First-principles data

- Si in Fd3̄m, Pb substituting for Si at an extrinsic stacking fault (ESF) on (111), charge state 0: r2SCAN (VASP) relaxation volume far from the fault 14.2 Å³